At the rev-vdW-DF2 level, Sc2S2BrCl (space group Pmm2) shows a formation energy per atom of -2.0 eV atom⁻¹.
At the DFT (r2SCAN) level, Ra(ClO2)2 (space group C2/m) shows a formation energy per atom of -0.9 eV atom⁻¹.
At the DFT (PBE) level, Ca2YbAl2H2 (space group I4/mmm) shows a formation energy per atom of -0.4 eV atom⁻¹.
At the DFT (r2SCAN) level, Ca2HfTe4 (space group Cmmm) shows a formation energy per atom of -1.5 eV atom⁻¹.